{"formula": "HfZrO4", "sg": "Pc", "case": "C on O's site next to interstitial H, polar orthorhombic phase, Hf and Zr in alternate (001) planes, charge -3, on the O site with 2 Hf at 2.13 to 2.25 Å and 2 Zr at 2.13 to 2.26 Å, atom: O with 2 Hf at 2.05 to 2.30 Å, 2 Zr at 2.18 to 2.35 Å and 3 O at 2.47 to 2.52 Å, 2.2 Å from the defect", "xc": "PBEsol ΔSCF on r2SCAN geometries", "remark": "such values missed their lab check", "O 1s XPS chemical shift vs. the equivalent site in the defect-free crystal [eV]": -0.49, "O 1s core-level binding energy shift relative to the average over O sites in the perfect crystal [eV]": -0.72}
{"formula": "monoclinic HfO₂", "sg": "P2₁/c", "case": "Mg substituting for Hf (Mg_Hf), charge -2, atom: O with 2 Hf at 1.99 to 2.07 Å and 1 Mg at 2.07 Å, 2.1 Å from the defect", "xc": "HSE06 ΔSCF on r2SCAN geometries", "remark": "such values missed their lab check", "O 1s XPS chemical shift vs. the equivalent site in the defect-free crystal [eV]": -1.01, "O 1s core-level binding energy shift relative to the average over O sites in the perfect crystal [eV]": -1.27}
{"formula": "dried amorphous SiO₂ substrate with exposed, strained silicon sites and 1.4 × 10¹⁴ free OH groups per cm²", "case": "O atom (in C7H5CoO2; bonded to C; accepting an H bond from O) of reacted CoCp(CO)2 (inserted into a surface Si-O bond), coverage 0.69 per nm²", "xc": "r2SCAN ΔSCF on r2SCAN+rVV10 geometries", "remark": "not checked against measurements; one small patch, and a learned potential made the glass; the surface is metastable, as it has a lower form; other products may be lower", "core-level O 1s binding-energy shift (relative to O bonded to C in gaseous CoCp(CO)2) [eV]": 0.54, "initial-state part of the O 1s shift (relative to O bonded to C in gaseous CoCp(CO)2) [eV]": 1.29, "final-state (screening) part of the O 1s shift (relative to O bonded to C in gaseous CoCp(CO)2) [eV]": -0.75}
{"formula": "a-In–Ga–Zn–O with cation ratio In:Ga:Zn = 3:1:2", "case": "O atom (of a hydroxyl; neighbours In at 2.29 Å (which has 6 O), In at 2.32 Å (5 O), In at 2.37 Å (4 O); H at 0.977 Å; 0.98 Å from the defect) at interstitial H (charge -1; as a hydroxyl; nearest metals In at 2.7 Å, In at 2.8 Å, In at 2.8 Å, Ga at 2.9 Å and Zn at 3.3 Å)", "xc": "HSE06 ΔSCF on r2SCAN geometries", "remark": "a learned potential made the glass; it may ionize in a larger cell; metals trap two of the electrons, and in HSE06 such forms are almost never as stable as charge +1; without the cell's charged background, about 0.2 eV higher per unit of positive charge", "O 1s XPS binding energy shift vs. the mean over O atoms in the defect-free film [eV]": 1.47}
{"formula": "C-type Y₂O₃", "case": "vacancy–F complex (V_O–F_O), charge +1, atom: O with 4 Y at 2.22 to 2.32 Å, 2.9 Å from the defect", "xc": "HSE06 ΔSCF on r2SCAN geometries", "remark": "such values missed their lab check", "O 1s core-level shift relative to the perfect crystal [eV]": 0.38}
{"formula": "amorphous In2O3", "case": "O atom (of a hydroxyl; neighbours In at 2.31 Å (which has 6 O), In at 2.32 Å (6 O), In at 2.49 Å (6 O); H at 0.970 Å; 0.97 Å from the defect) at interstitial H (charge -1; as a hydroxyl; nearest metals In at 2.6 Å, In at 2.7 Å, In at 2.7 Å, In at 2.8 Å and In at 2.9 Å)", "xc": "r2SCAN ΔSCF", "remark": "a learned potential made the glass; it may ionize in a larger cell; metals trap two of the electrons, and in HSE06 such forms are almost never as stable as charge +1; without the cell's charged background, about 0.2 eV higher per unit of positive charge", "O 1s XPS binding energy shift vs. the mean over O atoms in the defect-free film [eV]": 1.34}
{"formula": "low-density amorphous InGaZnO₄ (5.24 g/cm³)", "case": "O atom (neighbours Zn at 1.84 Å (which has 3 O), Ga at 1.85 Å (4 O), Zn at 1.89 Å (3 O); 2.8 Å from the defect) at an O vacancy (charge +2; the missing O was bonded to 1 In and 3 Zn; nearest metals In at 2.2 Å, Zn at 2.3 Å, Zn at 2.4 Å, Zn at 2.5 Å and Ga at 3.6 Å)", "xc": "HSE06 ΔSCF on r2SCAN geometries", "remark": "not checked against measurements; a learned potential made the glass; includes a lasting rearrangement of the glass; without the cell's charged background, about 0.2 eV higher per unit of positive charge", "O 1s XPS binding energy shift vs. the mean over O atoms in the defect-free film [eV]": 0.41}
{"formula": "bare RuAl(110) surface", "case": "O atom (in CHO2; bonded to C, and to Al and Ru of the surface) of reacted HCOOH (split into CHO2 (on Al and Ru) and H (on Ru)), coverage 1.00 per nm²", "xc": "RPBE ΔSCF on r2SCAN+rVV10 geometries", "remark": "not checked against measurements; other products may be lower", "O 1s CLS vs. C-bonded O in gas-phase HCOOH (WF of the adsorbate-free surface added) [eV]": -2.91}
{"formula": "amorphous In-Ga oxide (In:Ga = 1:1)", "case": "O atom (neighbours In at 2.07 Å (which has 5 O), In at 2.07 Å (6 O), In at 2.08 Å (6 O)), defect-free, quenched sample 2", "xc": "HSE06 ΔSCF on r2SCAN geometries", "remark": "not checked against measurements; a learned potential made the glass", "O 1s XPS binding energy shift vs. the mean over O atoms in the defect-free film [eV]": -0.52}
{"formula": "clean Cu(111) surface", "case": "O atom (bonded to H and C; donating an H bond to O) of intact adsorbed acetylacetone (enol), coverage 1.14 per nm²", "xc": "PBEsol ΔSCF on r2SCAN+rVV10 geometries", "remark": "not checked against measurements", "core-level O 1s binding-energy shift (relative to O bonded to H and C in gaseous Hacac, after adding the adsorbate-free surface's work function) [eV]": -0.96}
{"formula": "Si(001)/SiO₂/Al₂O₃ stack", "case": "O atom (bonded to 1 Si at 1.65 Å and 2 Al at 1.79 to 2.00 Å; 0.1 Å into the amorphous Al2O3 from the SiO2/Al2O3 interface nearest the channel's upper face) in a stack", "xc": "PBEsol ΔSCF on HSE06 geometries", "remark": "atoms' shifts narrowly missed their lab check; one small model of the interface; includes this model's interface dipole", "O 1s XPS chemical shift referenced to the mean line in the interior of the amorphous SiO₂ above the channel [eV]": 0.50, "O 1s core-level shift in the initial-state approximation, relative to the average for atoms inside the amorphous SiO₂ covering the top face of the channel [eV]": 0.61, "final-state term of ΔBE(O 1s) vs. avg. BE inside a-SiO₂ on the channel's top side [eV]": -0.11}
{"formula": "Al-doped HfO₂/SiO₂ gate stack on Si(001)", "case": "O atom (bonded to 1 Al at 1.80 Å and 2 Hf at 2.10 to 2.13 Å; 2.5 Å into the amorphous HfO2 from the SiO2/HfO2 interface nearest the channel's lower face) in a stack", "xc": "r2SCAN ΔSCF on HSE06 geometries", "remark": "atoms' shifts narrowly missed their lab check; one small model of the interface; a final state kept from drawing electrons into an empty level; includes this model's interface dipole", "O 1s XPS chemical shift referenced to the mean line in the interior of the amorphous SiO₂ above the channel [eV]": -0.19}
{"formula": "Mo(110)/m-HfO₂(010)/Mo(110) stack with 5.6 extra O atoms per nm²", "case": "O atom (bonded to 2 Hf at 2.23 to 2.28 Å and 3 Mo at 2.27 to 2.47 Å; 1.6 Å into the monoclinic HfO2(010) from the electrode's outer plane) in a stack", "xc": "LAK ΔSCF on r2SCAN geometries", "remark": "atoms' shifts narrowly missed their lab check; one small model of the interface; the shift's zero is unsure by a few tenths of an eV", "ΔEB(O 1s) relative to the m-HfO₂(010) average taken 3–5.5 Å from the metal electrode [eV]": -0.32}
{"formula": "amorphous ternary oxide containing gallium and zinc in a mole ratio of 1 to 5", "case": "O atom (neighbours Ga at 1.87 Å (which has 4 O), Zn at 1.91 Å (3 O), Zn at 2.07 Å (4 O), Zn at 2.10 Å (4 O); 2.84 Å from the defect) at an O vacancy (charge +2; the missing O was bonded to 4 Zn; nearest metals Zn at 1.9 Å, Zn at 2.4 Å, Zn at 2.7 Å, Zn at 2.8 Å and Ga at 3.1 Å)", "xc": "LAK ΔSCF on r2SCAN geometries", "remark": "not checked against measurements; a learned potential made the glass; includes a lasting rearrangement of the glass; without the cell's charged background, about 0.2 eV higher per unit of positive charge", "O 1s XPS binding energy shift vs. the mean over O atoms in the defect-free film [eV]": 0.52}
{"formula": "wurtzite AlN", "sg": "P6₃mc", "case": "vacancy–O complex (V_N–O_N), charge -2, atom: O with 3 Al at 1.80 to 1.90 Å, part of the defect", "xc": "PBEsol ΔSCF on r2SCAN geometries", "remark": "such values missed their lab check", "O 1s BE shift referenced to the oxygen-on-nitrogen defect with charge +1 [eV]": -2.70}
{"formula": "single-layer MoS₂ with an amorphous HfO₂ overlayer", "case": "O atom (bonded to 2 Hf at 1.99 to 2.02 Å with an angle of 153°; 1.7 Å from the defect's centre; 2.4 Å into the amorphous HfO2 from the interface) at an O vacancy (charge +2; 2.1 Å into the amorphous HfO2 from the interface) in a stack", "xc": "r2SCAN ΔSCF on HSE06+D3(BJ) geometries", "remark": "atoms' shifts narrowly missed their lab check; one small model of the interface; not converged with the cell's size", "O 1s BE shift (reference: mean peak position inside the amorphous HfO₂, defect absent) [eV]": 0.21}
{"formula": "clean Ru(0001) surface", "case": "O atom (in O3Ru; bonded to Ru, and to Ru of the surface) of the adsorbed product of the step RuO4 → RuO3* + O*, coverage 0.99 per nm²", "xc": "RPBE ΔSCF on r2SCAN+rVV10 geometries", "remark": "not checked against measurements; the product may have lower forms", "O 1s CLS vs. Ru-bonded O in gas-phase RuO₄ (WF of the adsorbate-free surface added) [eV]": -4.78}
{"formula": "corundum (Al₂O₃)", "case": "vacancy–Si complex (V_Al–Si_Al), charge -2, atom: O with 1 Si at 1.76 Å and 2 Al at 1.80 to 1.81 Å, 1.8 Å from the defect", "xc": "HSE06 ΔSCF on r2SCAN geometries", "remark": "such values missed their lab check", "O 1s core-level shift relative to the perfect crystal [eV]": -0.89}
{"formula": "amorphous ternary oxide containing gallium and zinc in a mole ratio of 2 to 1", "case": "O atom (neighbours Ga at 1.80 Å (which has 4 O), Zn at 1.90 Å (3 O), Zn at 1.93 Å (4 O); 2.47 Å from the defect) at interstitial H (charge -1; as H on metal; nearest metals Zn at 1.6 Å, Zn at 1.7 Å, Zn at 2.4 Å, Zn at 2.8 Å and Ga at 3.5 Å)", "xc": "HSE06 ΔSCF on r2SCAN geometries", "remark": "not checked against measurements; a learned potential made the glass; usually not the lowest form at this charge; includes a lasting rearrangement of the glass; without the cell's charged background, about 0.2 eV higher per unit of positive charge", "O 1s XPS binding energy shift vs. the mean over O atoms in the defect-free film [eV]": -0.42}
{"formula": "clean Mo(110) surface", "case": "O atom (bonded to C, and to 3 Mo of the surface) of intact adsorbed acetic acid, coverage 0.89 per nm²", "xc": "RPBE ΔSCF on r2SCAN+rVV10 geometries", "remark": "not checked against measurements", "O 1s CLS vs. C-bonded O in gas-phase AcOH (WF of the adsorbate-free surface added) [eV]": -1.85}
{"formula": "wurtzite GaN", "sg": "P6₃mc", "case": "O–F complex (O_N–F_N), charge +1, atom: O with 4 Ga at 1.95 to 2.11 Å, part of the defect", "xc": "r2SCAN ΔSCF", "remark": "such values missed their lab check", "O 1s BE shift referenced to the oxygen-on-nitrogen defect with charge +1 [eV]": -0.52, "O 1s initial-state CLS vs. O_N (q = +1) [eV]": -0.49, "core-hole screening contribution to the O 1s binding-energy shift with respect to substitutional O_N with charge +1 [eV]": -0.03}
{"formula": "bare hexagonal La2O3(0001)", "case": "surface O atom (bonded to 2 La, and to Hf of the adsorbate; 0.9 Å above the adsorbate-free surface's top heavy atom) beside the adsorbed product of the step HfCl4 → HfCl3* + Cl*, coverage 0.83 per nm²", "xc": "PBEsol ΔSCF on r2SCAN+rVV10 geometries", "remark": "its lab check passed, but had no case like this; the substrate's O line converged slowly; the product may have lower forms; a little less sure, as it converged slowly", "O 1s core-level shift with respect to the substrate line [eV]": 1.05}
{"formula": "amorphous SiO2 on amorphous InGaZnO4 (model 2)", "case": "O atom (bonded to 2 Si at 1.67 to 1.73 Å and 1 In at 2.26 Å; 5.1 Å from the defect's centre; 1.8 Å into the amorphous SiO2 from the interface) at an O vacancy (charge 0; 0.4 Å into the amorphous SiO2 from the interface) in a stack", "xc": "HSE06 ΔSCF", "remark": "atoms' shifts narrowly missed their lab check; one small model of the interface; includes a wider rearrangement of the stack", "ΔBE (O 1s, same atom, with defect minus without) [eV]": 0.72}
{"formula": "amorphous ternary oxide containing indium and zinc in a mole ratio of 5 to 1", "case": "O atom (neighbours In at 2.14 Å (which has 5 O), In at 2.18 Å (5 O), In at 2.28 Å (6 O), In at 2.33 Å (6 O); 2.43 Å from the defect) at interstitial H (charge -1; as H on metal; nearest metals In at 1.9 Å, In at 1.9 Å, In at 2.1 Å, In at 3.0 Å and In at 3.2 Å)", "xc": "LAK ΔSCF on r2SCAN geometries", "remark": "not checked against measurements; a learned potential made the glass; usually not the lowest form at this charge; without the cell's charged background, about 0.2 eV higher per unit of positive charge", "O 1s XPS binding energy shift vs. the mean over O atoms in the defect-free film [eV]": 0.17}